Formula; Case; Theory; Remark; Harmonic normal-mode frequency [cm-1]; ν_anh (Morse estimate) [cm-1]
SiO₂ (amorphous, surface OH: 4.1 nm⁻²); "band of the symmetric C-H stretch of CH3 bonded to C (mixed with the antisymmetric C-H stretch of CH2 bonded to C and N; one mode per cell) at the reacting site after the step (O)2Hf(NEtMe)2* + H2O → (O)2Hf(NEtMe)(OH)* + HNEtMe (earlier: Hf(NEtMe)4 binds at O-H and loses NEtMe as HNEtMe, then the grafted group loses NEtMe as HNEtMe to another O-H), 1.5 nm² cell"; r2SCAN+rVV10; "such values missed their lab check in r2SCAN+rVV10; one small patch, and a learned potential made the glass; the product may have lower forms"; 3022; 2891